Calculated properties

Crystal; Symmetry; Method; Remark; Result
AuPdF5; C2/c; HSE06; -; "magnitude of the largest Pd magnetic moment within atomic spheres 0.60 Bohr magnetons; magnitude of the largest Au magnetic moment within atomic spheres 0.52 Bohr magnetons"
MgPdCu; Cm; r²SCAN; -; "free-carrier plasma energy without interband screening 6.43 eV; minimum Drude plasma frequency over polarization directions 4.95 eV; lowest bulk plasmon energy 9.13 eV; −Re(ε)/Im(ε) at a wavelength of 633 nm 0.73; solar absorptance αs (opaque) 30 %; fraction of daylight transmitted by a 10-nm-thick film 33 %"
IrGaBaO6; P312; r²SCAN; -; "Vzz(Ba) -7.31 ×10²¹ V/m²; quadrupole asymmetry parameter for barium 0.62; Ba quadrupolar coupling constant CQ (absolute value) 41.7 MHz; highest NQR transition frequency for Ba 22.2 MHz; Vzz(Ga) -6.18 ×10²¹ V/m²; quadrupole asymmetry parameter for gallium 0.25"
Sc2Pt3Zn2; C2/m; r²SCAN; metallic, and in good metals electrons carry most of the heat; "ratio of bulk modulus to shear modulus 3.07; compressional wave velocity 3.89 km s⁻¹; transverse sound velocity 1.86 km s⁻¹; mean sound velocity vm 2.09 km s⁻¹; Debye temperature 243 K; minimum lattice thermal conductivity 0.64 W/(m K)"